With r²SCAN, we obtain for an O atom (bonded to 3 In and 1 Zn; 3.91 Å from the defect) at interstitial H (charge -1; as a hydroxyl; nearest metals Zn at 2.5 Å, In at 2.8 Å, In at 2.8 Å, Ga at 3.0 Å and Ga at 3.1 Å) in In-Ga-Zn oxide (amorphous, 4:1:1 metal atomic ratio) (remark: such values missed their lab check; a learned potential made the glass; it may ionize in a larger cell; metals trap two of the electrons, and in HSE06 such forms are almost never as stable as charge +1) a C_Q(¹⁷O) of -2.16 MHz and an asymmetry parameter η of the electric field gradient tensor of 0.58.
With HSE, we obtain for a Rh-on-Al substitution in zincblende aluminium arsenide (remark: less sure for a partly filled d or f shell) a (+1/0) thermodynamic transition level above the valence band edge of 0.54 eV, a (+1/0) thermodynamic transition level below the conduction band edge of 1.55 eV, a (0/-1) thermodynamic transition level above the valence band edge of 1.27 eV and a (0/-1) thermodynamic transition level below the conduction band edge of 0.82 eV.
With ωB97M-V/SMD//B3LYP-D4, we obtain for the aqueous cleavage of the Si-N bond of Si(OPO(OH)2)(OH)2-NHSiH3 (a cluster model of nitride in phosphoric acid) by HF2⁻ (3 further explicit waters, etchant at 1 mol/L, associative path) (remark: this method missed its lab check; ωB97M-V's Si-N barriers are far below those from measured etch rates) an electronic part (gas phase) of the Gibbs activation barrier at 25 °C of 77.9 kJ mol⁻¹, a contribution of implicit solvation to the free energy of activation at 25 °C of -47.2 kJ mol⁻¹, a zero-point component ΔE_ZPE of the Gibbs activation energy at 25 °C of -4.6 kJ mol⁻¹, a thermal enthalpy correction to ΔG‡ (excluding ZPE) at 25 °C of -4.7 kJ mol⁻¹ and a ΔG‡ − ΔH‡ at 25 °C (entropic term, −TΔS‡) of 10.3 kJ mol⁻¹.
Calculations on H3PO4 attack on a Ga(OH)2(H2O)-AsH2 cluster representing GaAs with Ga–As bond rupture in aqueous medium (6 further explicit waters, etchant at 1 mol/L, a path on which the metal first binds the new group) with ωB97M-V/SMD//B3LYP-D4 (remark: this method missed its lab check; a structure keeps a stray imaginary mode; includes the metal's uptake of water; the metal may hold too few waters) yield a G_rel of the product complex (25 °C, reference: infinitely separated reactants) of -30.5 kJ mol⁻¹.
Calculations on an ordered monolayer of the thiol C12H26S (R-SH → RS* + ½ H2, R = dodecyl) on (110) face of bare tungsten (3.54 molecules per nm², 1 per cell) with rev-vdW-DF2 yield a number of gauche defects in the tails of 0 per cell, a mean number of surface anchoring bonds of 3 per molecule and an average adsorbate–substrate bond length d(S–W) of 2.49 Å.
Calculations on scandium replacing aluminum paired with a vacancy of nitrogen at the 180-degree domain wall on (21-30) in wurtzite AlN (an IDB* with a kink every 2½ cells, whose step moves those kinks, charge +1, defect at (0.333, 0.667, 0) and (0.333, 0.667, 0.5) of the non-polar parent's cell, one defect per 82 Å² of wall) with r2SCAN+rVV10 yield a shortest bond distance around Sc at the energetically preferred domain-wall site of 2.00 Å, a net Bader charge of Sc at its preferred position at the wall of 1.85 e, a minimum Sc bond length in the lower-energy domain of 2.01 Å and a Bader charge of Sc in its preferred domain of 1.80 e.
With HSE06-D3(BJ)//r2SCAN+rVV10, we obtain for the reaction Zn(SCH3)2* + 2 H* (on O) → Zn vacancy holding 2 H + Zn(SCH3)2(g) at a top Zn atom (originally bonded to 3 O) on clean (10-10) facet of wurtzite-structure ZnO (1.34 nm² cell) (remark: not checked against measurements; a state may be metastable) an E_des of the etch product of 3.72 eV.
Calculations on Ti-doped t-ZrO2 (P42/nmc, 6.25% Ti on cation sites) (stress-free, one quasi-random Zr30Ti2O64 cell) with GGA-PBEsol (remark: not checked against measurements) yield a calculated energy band gap (counting any defect levels) of 3.4 eV.
Calculations on a substrate-free HfO2 film 5 cation layers thick, cut parallel to the (111) plane of the non-polar Pbcn crystal (indexed on a 4.9 × 5.7 × 5.2 Å cell, with 2 × (O replaced by 2 F) on each face per 48 Å² cell) with r2SCAN+rVV10 (remark: not checked against measurements) yield a bond length averaged over cation layer 1 as counted from each of the two surfaces of 2.043 Å, a bond length averaged over cation layer 2 as counted from each of the two surfaces of 2.081 Å and a bond length averaged over cation layer 3 as counted from each of the two surfaces of 2.080 Å.
With r2SCAN+rVV10//rev-vdW-DF2, we obtain for the reaction Al(CH3)2ClF* + TaF4* → Ta(CH3)F4* + Al(CH3)ClF* on the Al-terminated Al3Ta(110) surface (remark: this method puts whole depositions too far uphill) an energy of reaction with all species adsorbed separately of -0.30 eV.
Calculations on single-atom H adsorbate on the Ni(111) facet with rev-vdW-DF2 (remark: this method missed its lab check) yield a ΔEf (vs. H2(g)) of -0.54 eV.
With PBE0-D3(BJ)//ωB97X-D3(BJ), we obtain for the gas-phase dissociative ionization e⁻ + CF3CH2CH3 → CF3CH2 + CH3⁺ + 2 e⁻ (parent molecule: 1,1,1-trifluoropropane) a 0 K thermochemical limit for the reaction of 13.87 eV.
Calculations on a Ga atom (bonded to 4 O at 1.82 to 1.86 Å) in In-Ga-Zn oxide (amorphous, 2:2:1 metal atomic ratio) (defect-free, quenched sample 1) with r²SCAN (remark: such values missed their lab check; a learned potential made the glass) yield a ⁷¹Ga QCC (C_Q) of -14.2 MHz and an asymmetry parameter η of the electric field gradient tensor of 0.73.
Calculations on MoO2Br2 + SiH(CH3)3 → MoH(O)2Br + SiBr(CH3)3 (gas-phase ligand exchange) with transition-state theory with Eckart tunneling on ωB97M-V//ωB97X-D3(BJ) (remark: not checked against measurements) yield a log10 rate constant (cm3 molecule-1 s-1, 100 °C, high-P limit) of -26.2, a log10 rate constant (cm3 molecule-1 s-1, 200 °C, high-P limit) of -23.9, a log10 rate constant (cm3 molecule-1 s-1, 300 °C, high-P limit) of -22.3 and a log10 rate constant (cm3 molecule-1 s-1, 400 °C, high-P limit) of -21.2.
Calculations on C2 Ni1 Sc1 (P4/nmm) (r2SCAN structure) with r2SCAN + Boltzmann transport with a constant mean free path (remark: this method missed its lab check; the mean Hall coefficient's sign depends on the scattering that is assumed) yield an ordinary low-field Hall coefficient RH for B ∥ a at 295 K (negative for electrons) of -0.015 ×10⁻¹⁰ m³/C, an ordinary weak-field Hall coefficient at 295 K with the field along the c axis (negative for electron-like carriers) of 0.487 ×10⁻¹⁰ m³/C and a direction-averaged ordinary low-field Hall coefficient RH at 295 K (negative for electrons) of 0.153 ×10⁻¹⁰ m³/C.
Calculations on the elementary step HCOOH* → HCOO* + H* on O-covered Mo(110) with 6.2 preadsorbed O atoms per nm² (1.12 nm² cell) with rev-vdW-DF2 (remark: this method missed its lab check on clean surfaces' barriers; the layer rearranges into a higher form than its reference, and a lower one may exist; the barrier may be too high, as the path starts above the reactants' lowest state) yield an intrinsic activation energy of the surface step, from the adsorbed reactant of 0.54 eV.